First-principles data

## wurtzite aluminium nitride, S_N–Zr_Al complex, charge -1, spin 1/2, about C1 symmetry, nucleus: Al with 4 N at 1.83 to 1.91 Å, 3.12 Å from the atom with the most spin
r2SCAN on HSE06 geometries results
remark: the ground state is unsure
quadrupole coupling constant CQ(²⁷Al): -5.11 MHz
local spin population from Voronoi analysis: 0.002 electrons